crystal; symmetry; case; theory; remark; result
zinc-blende AlP; F-43m; Ir on Al's site; HSE06; -; emission width at 300 K (electron capture at charge +1) 0.29 eV
amorphous indium-gallium oxide (1:2 In:Ga); -; "O atom (bonded to 3 In; 2.98 Å from the defect) at interstitial H (charge -1; as a hydroxyl; nearest metals In at 2.5 Å, In at 2.5 Å, In at 2.5 Å, Ga at 2.9 Å and Ga at 3.1 Å)"; r²SCAN; "not checked against measurements; a learned potential made the glass; metals trap two of the electrons, and in HSE06 such forms are almost never as stable as charge +1; includes a lasting rearrangement of the glass; without the cell's charged background, about 0.2 eV higher per unit of positive charge; with the core hole its sign may differ"; "initial-state O 1s binding-energy shift (relative to its element's mean in the defect-free film) 0.05 eV; initial-state O 1s binding-energy shift (relative to the same atom without the defect) 0.09 eV"
CCHC on Ir(211) with 5.5 preadsorbed O atoms per nm²; -; 1.09 nm² cell; r2SCAN+rVV10//rev-vdW-DF2; the same calculation in rev-vdW-DF2 missed its lab check on clean surfaces; "formation energy (against CH4(g) and H2(g)) 4.23 eV; change in adsorption energy from the clean surface (positive if weaker) 0.80 eV"
tetragonal O₃SrTi; -; H–Al defect pair (Hᵢ–Al_Ti), charge +1, spin 1/2, about C1 symmetry, nucleus: O with 2 Ti at 1.94 to 1.99 Å and 3 Sr at 2.63 to 2.85 Å, 5.25 Å from the atom with the most spin; r2SCAN on HSE06 geometries; some of the distortion may be the host's own; "quadrupole coupling eQVzz/h of ¹⁷O -1.10 MHz; net spin on the atom (in its Voronoi cell) 0.031 electrons"
4H-SiC(0001), with one OH on each top Si atom; -; "band of the antisymmetric Hf-N stretch of N bonded to two C and Hf (mixed with the skeletal bend at N bonded to two C and Hf; rock of CH3 bonded to N; one mode per cell) at the reacting site after the step O-H* + Hf(NMe2)4 → O-Hf(NMe2)3* + HNMe2, 1.0 nm² cell"; rev-vdW-DF2; "an idealized termination; the product may have lower forms"; mean length of the stretching bonds 2.081 Å
Al₂Pt; #225; Ge dissolved, rich limits set by the pure elements or spontaneous vacancies, ignoring other compounds; PBEsol on r2SCAN geometries; the same calculation in r2SCAN missed its lab check; "equilibrium activation energy of diffusion by Al vacancies, from its most stable site (Pt-rich) 2.24 eV; equilibrium activation energy of diffusion by Al vacancies, from its most stable site (Al-rich) 4.88 eV"
NH₂/H-terminated AlN(101̄0) (one NH₂ per surface Al, one H per surface N); -; etch step *Al + *NH + HCl(g) + H2O(g) → *Al-Cl + *NH-H + H2O(g) (HCl splitting its H-Cl bond over Al and NH, with H2O as the proton's relay), 0.93 nm² cell; RPBE//r2SCAN+rVV10; not checked against measurements; reaction energy (from the separated reactants to the separated products) 2.30 eV
(Mg, Ti)-codoped w-GaN with Mg on 16.7% and Ti on 16.7% of cation sites; -; (0001) film at -2% biaxial strain, one quasi-random Ga32Mg8Ti8N48 cell, uniform polarization reversal through the layered hexagonal structure; LDA; "the same calculation in r2SCAN+rVV10 missed its lab check; real films switch at far lower fields"; "intrinsic coercive field from the path's steepest slope (forward) 37.9 MV/cm; intrinsic coercive field from the path's steepest slope (backward) 37.1 MV/cm"
In-Ga-Zn oxide (amorphous, 1:3:6 metal atomic ratio); -; defect-free; r²SCAN; "such values missed their lab check; a learned potential made the glass"; "mean size of the quadrupole coupling C_Q of ⁶⁷Zn (highest of 8 quenched samples) 24.6 MHz; scatter (1σ) of the mean size of the quadrupole coupling C_Q of ⁶⁷Zn (over 8 quenched samples) 1.4 MHz; mean size of the quadrupole coupling C_Q of ⁷¹Ga (mean over 8 quenched samples) 16.1 MHz; mean size of the quadrupole coupling C_Q of ⁷¹Ga (lowest of 8 quenched samples) 14.1 MHz; mean size of the quadrupole coupling C_Q of ⁷¹Ga (highest of 8 quenched samples) 19.0 MHz; scatter (1σ) of the mean size of the quadrupole coupling C_Q of ⁷¹Ga (over 8 quenched samples) 2.0 MHz"
clean Ni(111); -; ordered monolayer of the amine C8H19N (R-NH2 → RNH2*, R = octyl), 5.5 molecules per nm², 2 per cell; optB88-vdW on rev-vdW-DF2 geometries; "not checked against measurements; noisy by about 0.05 eV"; work function of the uncoated surface 5.39 eV
α-Al₂O₃; #167; Ge–Cl defect pair (Ge_Al–Cl_O), charge -1, spin 1/2, about C1 symmetry, nucleus: O with 3 Al at 1.78 to 1.88 Å, 2.87 Å from the atom with the most spin; HSE06; -; net p spin on the atom (in its PAW sphere) 0.011 electrons
SiH₃CH₃ adsorbed on Si-terminated NbSi₂(101̄2) precovered with 16.3 F per nm²; -; 1.53 nm² cell; r2SCAN+rVV10//rev-vdW-DF2; "the same calculation in rev-vdW-DF2 missed its lab check on clean surfaces; the surface itself rearranges; it may split as it lands; the layer has a lower arrangement that the search missed; may include a further rebuilding of the surface"; adsorption energy (negative if bound) -0.33 eV
the aqueous cleavage of the B-O bond of B(OH)2-OSi(OH)3 (a cluster model of borosilicate glass) by HF2⁻; -; 4 further explicit waters, etchant at 1 mol/L, associative path; r2SCAN-D4/SMD//B3LYP-D4; "this method missed its lab check; the change with temperature is unreliable"; log10 of the Eyring rate per bond in s⁻¹ (80 °C, 1 mol/L of etchant) 7.6
wurtzite GaN; P63mc; Be on Ga's site next to interstitial Be, charge +1; r²SCAN; such values missed their lab check, which had only other elements; "initial-state Ga 2p binding-energy shift from the perfect crystal (mean over 2 atoms 2.9 Å from the defect's centre) 0.85 eV; initial-state Ga 2p binding-energy shift from the perfect crystal (mean over 2 atoms 3.1 Å from the defect's centre) 0.57 eV; initial-state Ga 2p binding-energy shift from the perfect crystal (one atom 3.2 Å from the defect's centre) 0.61 eV; initial-state Ga 2p binding-energy shift from the perfect crystal (one atom 3.5 Å from the defect's centre) 0.24 eV; initial-state Ga 2p binding-energy shift from the perfect crystal (mean over 2 atoms 3.6 Å from the defect's centre) 0.24 eV; initial-state Ga 2p binding-energy shift from the perfect crystal (one atom 4.7 Å from the defect's centre) 0.68 eV"
BN; F-43m; Ni on B's site, charge 0, spin 3/2, about Td symmetry, nucleus: B with 4 N at 1.53 to 1.58 Å, 2.6 Å from the atom with the most spin, mean of 12 alike; PBEsol on HSE06 geometries; -; "isotropic ¹¹B hyperfine coupling a -0.61 MHz; axial ¹¹B hyperfine coupling b (A∥ = a + 2b) 1.05 MHz; net spin on the atom (in its Voronoi cell) 0.008 electrons"
amorphous indium-gallium oxide (1:1 In:Ga); -; "Ga atom (neighbours O at 1.85, 1.85 and 1.92 Å; H at 1.54 Å; nearest metal In at 3.04 Å; 1.54 Å from the defect) at interstitial H (charge -1; as H on metal; nearest metals Ga at 1.5 Å, Ga at 2.6 Å, Ga at 2.9 Å, In at 2.9 Å and Ga at 3.0 Å)"; r²SCAN; "not checked against measurements; a learned potential made the glass; usually not the lowest form at this charge; includes a lasting rearrangement of the glass; without the cell's charged background, about 0.2 eV higher per unit of positive charge; with the core hole its sign may differ"; "initial-state Ga 1s binding-energy shift (relative to its element's mean in the defect-free film) -0.35 eV; initial-state Ga 1s binding-energy shift (relative to the same atom without the defect) -0.35 eV"
Al₃InP₄; #215; Sb substituting for P (Sb_P), an ordered alloy; HSE06; a charge may not be stable; "highest stable charge 1 e; lowest stable charge 0.00 e"
Si-on-Al substitutional defect near the amorphous Al₂O₃/amorphous InGa₃Zn₂O₈ heterointerface; -; 0.3 Å into the amorphous InGa3Zn2O8 from interface 1, at a site bonded to 5 O, Fermi level at the VBM of amorphous InGa3Zn2O8, against Si and fcc Al; HISS; "one site in one model; a hybrid's energy for a metal is a doubtful reference; not checked against measurements"; formation energy (charge +1) -3.03 eV
2H-S₂W; -; Ta–Cl defect pair (Ta_W–Cl_S), 2H polytype, at the measured lattice, charge 0, atom: Ta with 5 S at 2.42 to 2.43 Å and 1 Cl at 2.50 Å, part of the defect; r2SCAN ΔSCF; "such values missed their lab check, which had only other elements; the frozen core may make Ta's shifts 10 to 20% too large"; "core-level Ta 4f binding-energy shift (relative to Ta on W's site at charge -1) 0.72 eV; initial-state part of the Ta 4f shift (relative to Ta on W's site at charge -1) 0.75 eV; final-state (screening) part of the Ta 4f shift (relative to Ta on W's site at charge -1) -0.03 eV"
amorphous In-Zn oxide (In:Zn = 1:2); -; "In atom (bonded to 5 O; 3.79 Å from the defect) at an O vacancy holding one H (charge -1; as H on metal; the missing O was bonded to 2 In and 2 Zn; nearest metals Zn at 1.9 Å, In at 2.1 Å, Zn at 2.4 Å, In at 2.5 Å and Zn at 2.9 Å)"; r²SCAN; "such values missed their lab check, which had only other elements; a learned potential made the glass; it may ionize in a larger cell; metals trap two of the electrons, and in HSE06 such forms are almost never as stable as charge +1; includes a lasting rearrangement of the glass"; "quadrupole coupling C_Q of ¹¹⁵In 153 MHz; field-gradient asymmetry η 0.17"
interstitial C at the coincidence heterointerface joining Al-terminated θ-phase CuAl₂(001) to N-terminated WC-structured TaN(0001); -; most stable site, one solute atom per 1.08 nm², matched at 3:15 surface cells, rotated by 15°, TaN strained by 0.1% and -3.7%; r²SCAN; an idealized interface, with no sites tried inside the TaN; "shortest C-Al distance from the solute 1.92 Å; Voronoi volume of the C solute 11.8 Å³"
vitreous Hf₂Si₂O₅N₂; -; reaction Si-N + HBr → Si-Br + H-N of one molecule with one Si-N bond, at one 1.69 Å bond picked for a low transition state, with the attacked Si bonded to 3 O and 1 N, and the leaving N to 1 Si and 3 Hf at angles of 95°, 97° and 138° to the bond; r2SCAN+rVV10; "this method missed its lab check on reaction energies; a learned potential made the glass; the search is unsure in glasses with a metal; the molecule splits at another bond first; the attacked bond doesn't fully break"; reaction energy (from the free gas and the empty glass, negative if favourable) 0.05 eV
the aqueous conversion of [Cd(C3H4N2)2(H2O)4]²⁺ (octahedral, singlet, ligand bound by 2 ring N, protonated at ring N ×2) to [Cd(C3H4N2)2(H2O)5]²⁺ (pentagonal bipyramidal, singlet, ligand bound by 2 ring N, protonated at ring N ×2); -; "balanced by liquid water; ligand, in any protonation state: pyrazole"; r2SCAN-D4/SMD//B3LYP-D4 with no outer waters; not checked against measurements; standard Gibbs energy change at 25 °C 5.1 kJ/mol
(101) face of alpha-cristobalite SiO₂ carrying 4.9 hydroxyls per square nanometre as single silanols; -; "C atom (in a molecule with no bond to the surface; bonded to H, N and 2 C; one of 2 alike) of intact adsorbed SiH3(NiPr2), coverage 0.61 per nm²"; PBEsol ΔSCF on r2SCAN+rVV10 geometries; not checked against measurements; core-level C 1s binding-energy shift (relative to C bonded to H, N and 2 C in gaseous SiH3(NiPr2)) 0.04 eV